SOGGA predicts that a WMnFeAl(110) slab (F-43m) (8.2 Å thick) (remark: doubtful: it includes the strain energy of another functional's geometry) has a surface energy of 3.25 J/m2.